According to rev-vdW-DF2, the (0001) face of Ru₃Nb (P6₃/mmc) (6.5 Å thin film) has a work function of 4.9 eV. At the hybrid DFT (HSE06) level, the (100) surface of HfAg3 (P4/nmm) (9.6 Å film) shows a density of states within about 0.2 eV of the Fermi level of 0.309 states/eV per atom.